Calculated properties

Q: What does rev-vdW-DF2//r2SCAN+rVV10 give for the reaction MoF6 → MoF5* + F* (with one of the surface's O pulled off it and onto the Mo in the product's settled form) on a-HfO2 with a surface OH coverage of 6.7 per nm² (A = 1.19 nm² per cell) (remark: r2SCAN+rVV10 missed its lab check on barriers; a higher saddle may lie on the way; includes a rearrangement of the surface; one patch of a glass that a learned potential made; other bonds change too)?
A: The activation barrier (from the adsorbed state) is 0.50 eV.

Q: What does optB88-vdW//r2SCAN+rVV10 give for the reaction O-H* + HfCpCl3 → O-HfCl3* + CpH (HfCpCl3 = trichloro(cyclopentadienyl)hafnium) on a-Ta2O5 with a surface OH coverage of 4.7 per nm² (A = 1.27 nm² per cell) (remark: r2SCAN+rVV10 missed its lab check on barriers; includes a surface proton's move; one patch of a glass that a learned potential made; other bonds change too; the slab has a lower form)?
A: The activation barrier (from the adsorbed state) is 1.21 eV.

Q: What does HSE06-D3(BJ)//r2SCAN+rVV10 with a ωB97M-V cluster correction give for the reaction PCl3(g) → PCl2* + Cl* (dissociative adsorption) at the two atoms of one dimer (bare Si and bare Si) on 2×1-reconstructed Si(001) with all other surface sites terminated by Cl (in-plane supercell area of 2.36 nm²) (remark: r2SCAN+rVV10 missed its lab check on barriers)?
A: The activation barrier (from the adsorbed state) is 0.27 eV, the transition-state energy (relative to the separated reactants) is -0.60 eV, the reverse barrier is 2.30 eV and the overall barrier (largest rise from any state to a later one) is 0.27 eV.

Task: estimate the r2SCAN+rVV10 result for the reaction O-SiH2(NEt2)* + H → O-SiH2(NEtCHMe)* + H2 (hydrogen abstraction by a radical; following O-H* + SiH2(NEt2)2 → O-SiH2(NEt2)* + HNEt2; the grafted Si is bonded to one O of the surface) on α-cristobalite SiO2(101) with a single-silanol density of 4.9 nm⁻² (in-plane supercell area of 1.63 nm²) (remark: not checked against measurements).
Answer: activation barrier (from the adsorbed state) 0.02 eV, transition-state energy (relative to the separated reactants) -0.05 eV, reverse barrier (from the adsorbed products) 0.54 eV and overall barrier (largest rise from any state to a later one, desorption included) 0.04 eV

Task: estimate the RPBE//r2SCAN+rVV10 result for the reaction (O)2AlMe* + H2O → (O)2Al(OH)* + CH4 (co-reactant's ligand exchange; following O-H* + AlMe3 → O-AlMe2* + CH4 and then O-H* + O-AlMe2* → (O)2AlMe* + CH4; the grafted Al is bonded to one Al, two O and one OH of the surface) on hydroxylated α-Al2O3(0001), with 15.3 bridging OH per nm² (1.37 nm² cell) (remark: r2SCAN+rVV10 missed its lab check on barriers; a higher saddle may lie on the way).
Answer: activation barrier (from the adsorbed state) 1.48 eV, transition-state energy (relative to the separated reactants) 1.19 eV and reverse barrier (from the adsorbed products) 1.82 eV

Task: estimate the optB88-vdW//r2SCAN+rVV10 result for the reaction C2H5O* → C2H5* + O* at a full inhibitor layer of ethanol (bound by EtOH → C2H5O* + ½ H2; 5.7 per nm²) on clean Ru(0001) (A = 1.57 nm² per cell) (remark: r2SCAN+rVV10 missed its lab check on layers' densities and losses; the reference surface relaxed to a lower form).
Answer: activation barrier 1.42 eV

Task: estimate the ωB97M-V//r2SCAN+rVV10 with a CCSD(T) cluster correction result for the reaction SiH4(g) + Cl* → H* + SiH3Cl(g) (exchange with a surface group; the two bonds swap partners) at a surface Si atom on Cl-covered Si(001)-2×1, with one Ge atom just under the site (2.36 nm² cell) (remark: not checked against measurements).
Answer: activation barrier (from the adsorbed state) 1.74 eV, transition-state energy (relative to the separated reactants) 1.59 eV and reverse barrier (from the adsorbed products) 1.66 eV

Task: estimate the HSE06-D3(BJ)//r2SCAN+rVV10 result for the reaction N-SiH(NMe2)2* + H → N-SiH(NMe2)* + HNMe2 (ligand's removal by a hydrogen atom; following N-H* + SiH(NMe2)3 → N-SiH(NMe2)2* + HNMe2; the grafted Si is bonded to one NH of the surface) on β-Si3N4(0001) with mixed NH2 (6.0 per nm²) and NH (6.0 per nm²) termination (A = 1.50 nm² per surface cell) (remark: not checked against measurements; the saddle covers only part of the step).
Answer: activation barrier (from the adsorbed state) 0.18 eV, transition-state energy (relative to the separated reactants) 0.11 eV, reverse barrier (from the adsorbed products) 0.14 eV and overall barrier (largest rise from any state to a later one, desorption included) 0.18 eV

Task: estimate the HSE06-D3(BJ)//r2SCAN+rVV10 result for the etch step *Ni + *OH + HCl(g) → *Ni-Cl + H2O(g) (HCl turning OH into H2O; once the site has reacted with 1 HCl) on clean NiO(100) slab (surface area of 1.38 nm² per cell) (remark: not checked against measurements; a barrierless path may exist; no Hubbard U).
Answer: activation barrier (from the adsorbed state) 0.75 eV, transition-state energy (relative to the separated reactants) 0.16 eV and reverse barrier (from the adsorbed products) 0.10 eV

Task: estimate the RPBE//r2SCAN+rVV10 result for the reaction Hf(OtBu)4 → Hf(OtBu)3* + OtBu* (Hf(OtBu)4 = tetrakis(tert-butoxo)hafnium) on bare Cu(111) (1.48 nm² cell) (remark: r2SCAN+rVV10 missed its lab check on barriers; crowded by its periodic images).
Answer: activation barrier (from the adsorbed state) 0.39 eV and transition-state energy (relative to the separated reactants) 3.08 eV

Q: What does rev-vdW-DF2//r2SCAN+rVV10 give for the ligand transfer F* + SnCl4 → Cl* + SnFCl3, which hands Cl to a top Zn atom (originally bonded to 4 F and 1 O) on fluorinated ZnO(10-10) in the wurtzite structure, 11.9×10¹⁴ F/cm² (surface area of 1.34 nm² per cell) (remark: r2SCAN+rVV10 missed its lab check on barriers; a higher saddle may lie on the way; much of the barrier may be the way back from a partly reacted state; the surface is metastable, as it has a lower form)?
A: The activation barrier (from the adsorbed state) is 0.61 eV, the transition-state energy (relative to the separated reactants) is -0.07 eV, the reverse barrier (from the adsorbed products) is 0.82 eV and the overall barrier (largest rise from any state to a later one, desorption included) is 0.68 eV.

Q: What does r2SCAN+rVV10 give for the reaction AcOH → OAc* + H* (by O-H scission; AcOH = acetic acid) on clean Pt(111) (A = 1.07 nm² per cell) (remark: this method missed its lab check on barriers; its electronic state is in doubt)?
A: The activation barrier (from the adsorbed state) is 0.60 eV and the transition-state energy (relative to the separated reactants) is -0.28 eV.

Task: estimate the optB88-vdW//r2SCAN+rVV10 result for the reaction Hf(NMe2)4 → C8H23HfN4* + H* (by C-H scission, with the H going to the surface's N; Hf(NMe2)4 = tetrakis(dimethylamido)hafnium) on TiN(100) (clean surface) (A = 1.16 nm² per cell) (remark: r2SCAN+rVV10 missed its lab check on barriers; crowded by its periodic images).
Answer: activation barrier (from the adsorbed state) 1.42 eV and transition-state energy (relative to the separated reactants) -1.39 eV